Calculated properties

amorphous InGaZnO4, In atom (bonded to 5 O; 3.91 Å from the defect) at an O vacancy (charge 0; the missing O was bonded to 1 In, 2 Ga and 1 Zn; nearest metals Ga at 1.5 Å, Ga at 1.7 Å, Zn at 2.2 Å, In at 2.4 Å and Ga at 3.5 Å) by HSE06 on r²SCAN geometries (remark: such values missed their lab check, which had only other elements; a learned potential made the glass) => QCC C_Q for In-115 96 MHz